First-principles data

## Cl-covered GaN(0001) having three Cl atoms for each four uppermost Ga, reaction GaI* + Cl* + HI(g) → GaI2* + HCl(g) at a top Ga atom (originally bonded to 3 N and 2 Cl), in-plane supercell area: 1.05 nm2
r²SCAN+rVV10 results
remark: not checked against measurements; a state may be metastable; the polar slab has an unscreened field
reaction energy of the ligand's uptake: 3.17 eV

## CoCl2(10-14) with one added CoCl2 unit, reaction Co(OCH3)* + Cl* + CH3OH(g) → Co(OCH3)2* + HCl(g) at the added Co atom (originally bonded to 4 Cl), 1.49 nm² cell
rev-vdW-DF2//r²SCAN+rVV10 results
remark: not checked against measurements; its electronic state is in doubt
reaction energy of the ligand's uptake: 0.39 eV

## bare bixbyite In2O3(111), reaction InCl3(N2H4)* + N2H4(g) → InCl3(N2H4)2* at a top In atom (originally bonded to 5 O), 1.78 nm² cell
rev-vdW-DF2//r²SCAN+rVV10 results
remark: not checked against measurements; a state may be metastable
reaction energy of the ligand's uptake: -1.50 eV

## fluorinated anatase TiO2(101), with 10.3 F per nm², reaction Ti(HCOO)3* + F* + HCOOH(g) → Ti(HCOO)4* + HF(g) at a top Ti atom (originally bonded to 4 O and 2 F), 1.16 nm² cell
RPBE//r²SCAN+rVV10 results
remark: not checked against measurements
reaction energy of the ligand's uptake: 0.46 eV

## bare β-Ga2O3(010), reaction Ga(OiPr)* + iPrOH(g) → Ga(OiPr)2* + H* (on O) at a top Ga atom (originally bonded to 3 O), 1.37 nm² cell
ωB97M-V//r²SCAN+rVV10 results
remark: not checked against measurements; a state may be metastable; the surface is metastable, as it has a lower form
reaction energy of the ligand's uptake: -2.65 eV

## LaCl3(10-10), reaction La(NH2)2* + Cl* + NH3(g) → La(NH2)3* + HCl(g) at a top La atom (originally bonded to 8 Cl), 1.96 nm² cell
HSE06-D3(BJ)//r²SCAN+rVV10 results
remark: not checked against measurements; a state may be metastable
reaction energy of the ligand's uptake: 1.82 eV

## amorphous SiO₂ at a free-OH density of 1.4 nm⁻², reaction Si(OCH3)3* + CH3OH(g) → Si(OCH3)4* + H* (on O) at a top Si atom (originally bonded to 4 O), in-plane supercell area: 1.45 nm2
r²SCAN+rVV10 results
remark: not checked against measurements; a state may be metastable; another Si also takes a fifth neighbour, which the equation doesn't show; one patch of a glass that a learned potential made; the site is in a strained three-membered ring; the surface is metastable, as it has a lower form
reaction energy of the ligand's uptake: -0.39 eV

## fluorinated monoclinic HfO2(-111), with 18.3 F per nm², reaction Hf(NH2)2* + F* + NH3(g) → Hf(NH2)3* + HF(g) at a top Hf atom (originally bonded to 6 F; already out on the surface, 6.3 Å from its lattice site), in a rebuilt form of the surface, 1.31 nm² cell
HSE06-D3(BJ)//r²SCAN+rVV10 results
remark: not checked against measurements; the surface has many rebuilt forms, and lower ones may exist; the surface is metastable, as it has a lower form
reaction energy of the ligand's uptake: 0.54 eV

## HfF₄ (1̄11), reaction HfH3* + F* + SiH4(g) → HfH4* + SiH3F(g) at a top Hf atom (originally bonded to 6 F), in-plane supercell area: 1.78 nm2
HSE06-D3(BJ)//r²SCAN+rVV10 results
remark: not checked against measurements
reaction energy of the ligand's uptake: 0.95 eV

## clean bixbyite Y₂O₃(111), reaction Y* + CH3SH(g) → Y(SCH3)* + H* (on O) at a top Y atom (originally bonded to 5 O), in-plane supercell area: 1.94 nm2
rev-vdW-DF2//r²SCAN+rVV10 results
remark: not checked against measurements; a state may be metastable
reaction energy of the ligand's uptake: -1.81 eV

## fluorinated α-Al₂O₃(0001) with 10.2 F/nm², reaction Al(CH3CN)* + CH3CN(g) → Al(CH3CN)2* at a top Al atom (originally bonded to 3 F and 3 O), reconstructed surface, 1.37 nm² cell
ωB97M-V//r²SCAN+rVV10 results
remark: not checked against measurements; a state may be metastable; the surface has many rebuilt forms, and lower ones may exist
reaction energy of the ligand's uptake: -0.96 eV

## GaF3(01-12) at its sixfold site, reaction Ga(HCOO)2* + F* + HCOOH(g) → Ga(HCOO)3* + HF(g) at a top Ga atom (originally bonded to 6 F), 2.01 nm² cell
RPBE//r²SCAN+rVV10 results
remark: not checked against measurements; a state may be metastable
reaction energy of the ligand's uptake: 0.70 eV

## chlorinated m-HfO₂(1̄11) with 9.2 Cl/nm², reaction Hf(CH3COO)3* + Cl* + CH3COOH(g) → Hf(CH3COO)4* + HCl(g) at a top Hf atom (originally bonded to 4 O and 3 Cl), in-plane supercell area: 1.31 nm2
RPBE//r²SCAN+rVV10 results
remark: not checked against measurements; includes the strain of a crowded layer; may include a rearrangement of the surface
reaction energy of the ligand's uptake: 0.49 eV

## SnF₄ (001), reaction Sn(C2H5)* + F* + C2H6(g) → Sn(C2H5)2* + HF(g) at a top Sn atom (originally bonded to 6 F), in-plane supercell area: 1.65 nm2
rev-vdW-DF2//r²SCAN+rVV10 results
remark: not checked against measurements; a state may be metastable
reaction energy of the ligand's uptake: 1.75 eV

## NiF₂ (110), reaction Ni(OCH3)* + F* + CH3OH(g) → Ni(OCH3)2* + HF(g) at a top Ni atom (originally bonded to 5 F), in-plane supercell area: 1.20 nm2
rev-vdW-DF2//r²SCAN+rVV10 results
remark: not checked against measurements
reaction energy of the ligand's uptake: 0.05 eV

## α-PdCl₂ (110) surface, reaction Pd* + Cl* + CF3COOH(g) → Pd(CF3COO)* + HCl(g) at a top Pd atom (originally bonded to 4 Cl), in-plane supercell area: 1.55 nm2
RPBE//r²SCAN+rVV10 results
remark: not checked against measurements
reaction energy of the ligand's uptake: 0.59 eV

## LiF(100), reaction Li* + F* + CH3SH(g) → Li(SCH3)* + HF(g) at a top Li atom (originally bonded to 5 F), 1.18 nm² cell
HSE06-D3(BJ)//r²SCAN+rVV10 results
remark: not checked against measurements
reaction energy of the ligand's uptake: 1.22 eV

## MgF₂ (110), reaction Mg(OiPr)* + F* + iPrOH(g) → Mg(OiPr)2* + HF(g) at a top Mg atom (originally bonded to 5 F), in-plane supercell area: 1.58 nm2
ωB97M-V//r²SCAN+rVV10 results
remark: not checked against measurements; a state may be metastable
reaction energy of the ligand's uptake: 1.16 eV

## fluorinated MgO(111), with 13.1 F per nm², reaction Mg* + F* + CH4(g) → Mg(CH3)* + HF(g) at a top Mg atom (originally bonded to 3 O and 3 F), 1.22 nm² cell
ωB97M-V//r²SCAN+rVV10 results
remark: not checked against measurements
reaction energy of the ligand's uptake: 3.09 eV

## CrF3(01-12) at its fivefold site, reaction Cr(CH3)2* + F* + Al(CH3)3(g) → Cr(CH3)3* + AlF(CH3)2(g) at a top Cr atom (originally bonded to 5 F), 1.27 nm² cell
RPBE//r²SCAN+rVV10 results
remark: not checked against measurements; a state may be metastable; includes a rearrangement of the surface; its electronic state is in doubt
reaction energy of the ligand's uptake: 0.80 eV

## InF₃ (011̄2), reaction In(SCH3)* + F* + CH3SH(g) → In(SCH3)2* + HF(g) at a top In atom (originally bonded to 6 F), in-plane supercell area: 1.17 nm2
rev-vdW-DF2//r²SCAN+rVV10 results
remark: not checked against measurements
reaction energy of the ligand's uptake: -0.06 eV

## amorphous ZrF₄, reaction Zr(NMe2)* + F* + Ga(NMe2)3(g) → Zr(NMe2)2* + GaF(NMe2)2(g) at a top Zr atom (originally bonded to 6 F), in-plane supercell area: 1.39 nm2
RPBE//r²SCAN+rVV10 results
remark: not checked against measurements; a state may be metastable; one site of one small amorphous model
reaction energy of the ligand's uptake: 1.05 eV

## ZnF₂ (110), reaction Zn(PMe3)* + PMe3(g) → Zn(PMe3)2* at a top Zn atom (originally bonded to 5 F), in-plane supercell area: 1.65 nm2
ωB97M-V//r²SCAN+rVV10 results
remark: not checked against measurements; a state may be metastable
reaction energy of the ligand's uptake: 0.19 eV

## five-coordinate site of α-AlF₃(011̄2), reaction Al(OH)2* + F* + H2O(g) → Al(OH)3* + HF(g) at a top Al atom (originally bonded to 5 F), in-plane supercell area: 1.92 nm2
ωB97M-V//r²SCAN+rVV10 results
remark: not checked against measurements
reaction energy of the ligand's uptake: 0.43 eV

## clean hexagonal La₂O₃(0001) surface, reaction La(acnac)* + Hacnac(g) → La(acnac)2* + H* (on O) (acnac = 4-iminopent-2-en-2-olate) at a top La atom (originally bonded to 6 O), in-plane supercell area: 1.20 nm2
r²SCAN+rVV10 results
remark: not checked against measurements; crowded by its periodic images
reaction energy of the ligand's uptake: -1.78 eV

## CdF₂ (111), reaction Cd* + F* + Ga(NMe2)3(g) → Cd(NMe2)* + GaF(NMe2)2(g) at a top Cd atom (originally bonded to 7 F), in-plane supercell area: 1.50 nm2
ωB97M-V//r²SCAN+rVV10 results
remark: not checked against measurements; a state may be metastable
reaction energy of the ligand's uptake: 0.35 eV

## six-coordinated surface site of ScF₃(100), reaction Sc* + pyridine(g) → Sc(py)* (py = pyridine) at a top Sc atom (originally bonded to 6 F), in-plane supercell area: 1.62 nm2
r²SCAN+rVV10 results
remark: not checked against measurements; a state may be metastable
reaction energy of the ligand's uptake: -1.46 eV

## MnCl₂ (101̄4), reaction Mn* + Cl* + HCOOH(g) → Mn(HCOO)* + HCl(g) at a top Mn atom (originally bonded to 5 Cl), in-plane supercell area: 1.58 nm2
HSE06-D3(BJ)//r²SCAN+rVV10 results
remark: not checked against measurements
reaction energy of the ligand's uptake: 0.25 eV

## CuCl (110), reaction Cu* + Cl* + H2(g) → CuH* + HCl(g) at a top Cu atom (originally bonded to 3 Cl), in-plane supercell area: 1.60 nm2
r²SCAN+rVV10 results
remark: not checked against measurements; the whole slab distorted, so it may not be the real surface
reaction energy of the ligand's uptake: 0.50 eV

## LaF₃ (0001), reaction La(NH2)2* + F* + NH3(g) → La(NH2)3* + HF(g) at a top La atom (originally bonded to 9 F), in-plane supercell area: 1.33 nm2
ωB97M-V//r²SCAN+rVV10 results
remark: not checked against measurements; a state may be metastable
reaction energy of the ligand's uptake: 1.77 eV

## HfF₄ (1̄11), reaction Hf* + F* + H(Me2amd)(g) → Hf(Me2amd)* + HF(g) (Me2amd = N,N'-dimethylacetamidinate) at a top Hf atom (originally bonded to 6 F), in-plane supercell area: 1.78 nm2
HSE06-D3(BJ)//r²SCAN+rVV10 results
remark: not checked against measurements
reaction energy of the ligand's uptake: -0.64 eV

## SrF₂ (111), reaction Sr(NMe2)* + F* + Ga(NMe2)3(g) → Sr(NMe2)2* + GaF(NMe2)2(g) at a top Sr atom (originally bonded to 7 F), in-plane supercell area: 1.29 nm2
RPBE//r²SCAN+rVV10 results
remark: not checked against measurements
reaction energy of the ligand's uptake: 1.80 eV